transition-state theory on ωB97M-V//PBE0-D3(BJ) predicts that the gas-phase reaction HfCp(NMe2)3 + NH3 → HfCp(NH2)(NMe2)2 + HNMe2 (remark: not checked against measurements; the barrier from the reactants' complex may be much higher) has a decadic logarithm of the rate per molecule (s⁻¹) at T = 200 °C with 100 Pa of the co-reactant of -2.3, a decadic logarithm of the rate per molecule (s⁻¹) at T = 300 °C with 100 Pa of the co-reactant of -1.6 and a decadic logarithm of the rate per molecule (s⁻¹) at T = 400 °C with 100 Pa of the co-reactant of -1.0. ωB97M-V//ωB97X-D3(BJ) predicts that gaseous CClBr3 (name: tribromochloromethane) (remark: not checked against measurements) has a vertical electron affinity of 0.41 eV, an electron affinity (adiabatic) of 1.45 eV and an E(neutral) − E(anion) at the anion's equilibrium geometry of 2.92 eV. DD-r2SCAN gives ruthenium at the gallium position in gallium phosphide (total spin moment of 1 μB in the 0 charge state and 2 μB in the -1 charge state) (remark: the spin is unsure; from an extrapolated curve; such barriers missed their lab check, and real ones can be far lower) an electron capture barrier E_b (classical, CCD, initial charge state q = 0) of 0.79 eV and an E_b,p (classical, CC diagram, q = -1 before capture) of 2.19 eV. optB88-vdW//r2SCAN+rVV10 predicts that the reaction O-H* + Hf(MeCp)2Me(OMe) → O-Hf(MeCp)2(OMe)* + CH4 (Hf(MeCp)2Me(OMe) = methoxo(methyl)bis(methylcyclopentadienyl)hafnium) at a full inhibitor layer of trimethoxy(propyl)silane (bound by Si(nPr)(OMe)3 + H* → SiC5H13O2* + CH4O; 2.5 per nm²), less one molecule per cell, on amorphous HfO2 film surface with an areal OH density of 6.7/nm² (1.19 nm² supercell) (remark: not checked against measurements; one patch of a glass that a learned potential made) has a final-state energy with products adsorbed, relative to reactants at infinite separation of -1.67 eV and a reaction energy from the separated reactants to the separated products of -1.74 eV. r2SCAN+rVV10 predicts that Pca2_1 Hf0.5Zr0.5O2:(Al,Sc) with 6.25% Al and 6.25% Sc on the cation sublattice and 3.12% charge-compensating V_O on the O sublattice (zero stress, one Hf14Zr14Al2Sc2O62 special quasirandom structure (SQS)) (remark: a more distorted form of the stress-free polar phase is lower) has a mass per unit volume of 7.711 g/cc and an effective polar phonon frequency of 283 cm⁻¹. rev-vdW-DF2 predicts that the MoO(C2H4)Cl2/Mo(110) adsorption system has a Mo–C bond length in the adsorbate of 2.33 Å, an intra-adsorbate C–C bond length of 1.49 Å, a Mo–H bond length in the adsorbate of 2.00 Å, a longest Mo-Cl bond length in the adsorbate of 2.58 Å and a Mo–O bond length in the adsorbate of 2.12 Å. r2SCAN-D4//PBE0-D3(BJ) predicts that the gas-phase reaction GeMe2(NH2)2 → GeMe(NH2)2 + Me has a bond dissociation energy at 298 K (as an enthalpy) of 294.5 kJ mol⁻¹. r2SCAN with HSE06 band edges + a hydrogenic model with r2SCAN's band mass predicts that copper at an interstitial site in B-tantalum pentoxide (dopant-favourable growth limit, μ_Cu − μ_Cu(elemental) = 0 eV) (remark: a lower state may be missing; not checked against measurements) has a formation energy at the VBM for charge state 0 of 2.68 eV.